{"formula": "PdAu3", "sg": "I4/mmm", "xc": "r2SCAN+rVV10", "average volume per atom [A^3/atom]": 17}
{"formula": "Nb2RuB2", "sg": "P4/mnc", "case": "O interstitial", "xc": "r²SCAN", "remark": "in a cell of 20 atoms", "Eb of one added O atom [eV]": 1.40, "ΔV_rel(O_i) [Å³]": 5.6}
{"formula": "AgGaP2S6", "sg": "C2", "xc": "HSE", "computed energy gap [eV]": 2.0}
{"formula": "MgC2Se2O6F6", "sg": "R-3", "xc": "HSE06+D3", "formation energy [eV atom⁻¹]": -1.3}